We ran r2SCAN on Sc3CuSi2 (Pnma) and found that its ρ is 3.83 g/cm^3, its energy above the convex hull of competing phases is 30 meV per atom, its E_coh per atom is 4.92 eV/atom and its total density of states (TDOS) at E_F is 0.58 per eV per atom.
We ran r2SCAN+rVV10 on TiNiSn(100)/BaWO4(001) and found that its work of separation per unit area is 1.33 J m⁻², its shortest distance across the interface is 1.99 Å and its interface dipole potential is 0.740 eV.
When a CuPd(110)/Hf-terminated orthorhombic perovskite-structured SrHfO3(010) stack is calculated with r2SCAN+rVV10 (remark: this method failed a lab check: a work of adhesion's change between two substrates), the interface separation energy is 1.43 J m⁻², the interfacial work of adhesion (bounded above by 2γ of the metal) is 1.43 J m⁻² and the contact angle θ is 105 degrees.
When P63/mmc Sr(0001) on Fm-3m KCl(100) is calculated with r2SCAN+rVV10, the shortest distance across the interface is 3.25 Å and the interface dipole potential is 1.53 eV.
When SrNbO3(010)/BaMoO3(100) is calculated with r2SCAN+rVV10, the work of separation per unit area is 3.26 J m⁻², the shortest distance across the interface is 2.02 Å and the contact potential difference V_CPD is -0.856 eV.
When bcc W(100)/CaSO4(010) is calculated with r2SCAN+rVV10 (remark: this method failed a lab check: work of separation), the work of separation per unit area is 0.907 J m⁻².
When SrTl(110)/TiNiSn(110), fit 2 is calculated with r2SCAN+rVV10 (remark: this method failed a lab check: work of separation), the work of separation per unit area is 1.89 J m⁻².
We ran r2SCAN+rVV10 on YNbO4(010)/TiO2(100) [P4_2/mnm] and found that its work of separation per unit area is 0.667 J m⁻², its shortest distance across the interface is 1.92 Å and its interface dipole potential is -0.436 eV.
When ZnCO3(10-14)/CaMgC2O6(10-14) is calculated with r2SCAN+rVV10, the work of separation per unit area is 1.43 J m⁻², the shortest distance across the interface is 2.03 Å and the interface dipole potential is 1.06 eV.
We ran r2SCAN+rVV10 on BaTiSi3O9(11-20)/SiS2(100) and found that its work of separation per unit area is 0.336 J m⁻², its shortest distance across the interface is 2.94 Å and its interface dipole potential is 1.15 eV.
We ran r2SCAN+rVV10 on hexagonal Co(0001)/ZnO(0001)A (remark: this method failed a lab check: work of separation) and found that its work of separation per unit area is 2.35 J m⁻².
We ran r2SCAN+rVV10 on F-43m GaSb(110) on Fd-3m MgSc2S4(110) and found that its work of separation per unit area is 0.627 J m⁻², its shortest distance across the interface is 2.33 Å and its interface dipole potential is 0.00709 eV.
We ran r2SCAN+rVV10 with HSE06 band edges on SrO2(001) contacted by NbP(001) (remark: this method failed a lab check: a barrier's change between two metals on one substrate) and found that its Φ_Bn is 3.89 eV and its Φ_Bp is 0.817 eV.
We ran r2SCAN+rVV10 on I4/mcm Fe2B(001) on Fm-3m PaN(100) and found that its work of separation per unit area is 5.06 J m⁻², its shortest distance across the interface is 1.52 Å and its contact potential difference V_CPD is 2.65 eV.
When 1L-LaOBr/1L-HfS3 is calculated with HSE06 with r2SCAN's spin-orbit shift, the calculated E_g(HfS3) is 1.94 eV and the calculated E_g(LaOBr) is 5.54 eV.
We ran HSE06 + spin-orbit coupling on In0.1875Al0.125Ga0.6875As/In0.625Al0.375As0.4375P0.5625 on In0.625Al0.375As(001) and found that its CBO (In0.625Al0.375As0.4375P0.5625 − In0.1875Al0.125Ga0.6875As) is 0.386 eV, its VBO (In0.1875Al0.125Ga0.6875As − In0.625Al0.375As0.4375P0.5625) is 0.412 eV, its calculated E_g(In0.1875Al0.125Ga0.6875As) is 0.707 eV and its calculated E_g(In0.625Al0.375As0.4375P0.5625) is 1.51 eV.
We ran r2SCAN+rVV10 on P63/mmc Co(0001) on F-43m AlP(111)B, fit 2 (remark: this method failed a lab check: work of separation) and found that its work of separation per unit area is 3.01 J m⁻².
When cubic ZnS(110) covered by WS2(0001) is calculated with r2SCAN+rVV10 with HSE06 band edges, the VBO (WS2 − ZnS) is 1.45 eV and the CBO (WS2 − ZnS) is -0.446 eV.
We ran r2SCAN+rVV10 on Pd2Si(0001)/BaMg2As2(0001) (remark: this method failed a lab check: work of separation) and found that its work of separation per unit area is 1.52 J m⁻².
We ran r2SCAN+rVV10 on YSi(010)/V2B3(111) and found that its work of separation per unit area is 2.44 J m⁻², its shortest distance across the interface is 2.35 Å and its contact potential difference V_CPD is -2.28 eV.
When NaF(100)/AgGaS2(110) is calculated with r2SCAN+rVV10, the work of separation per unit area is 0.276 J m⁻², the shortest distance across the interface is 1.89 Å and the interface dipole potential is -1.65 eV.
We ran r2SCAN+rVV10 with HSE06 band edges on CsAuCl3(112) covered by cubic CdSe(110) and found that its VBO (CdSe − CsAuCl3) is 0.573 eV and its CBO (CdSe − CsAuCl3) is 1.12 eV.
When P21/c Sr2B2O5(001) on I-42d CuGaSe2(110) is calculated with r2SCAN+rVV10 with HSE06 band edges, the VBO (Sr2B2O5 − CuGaSe2) is -3.55 eV and the CBO (Sr2B2O5 − CuGaSe2) is 1.25 eV.
When GaSe(0001) [P6_3/mmc]/Cs2TeBr6(111) is calculated with r2SCAN+rVV10, the work of separation per unit area is 0.234 J m⁻², the shortest distance across the interface is 3.85 Å and the interface dipole potential is 0.150 eV.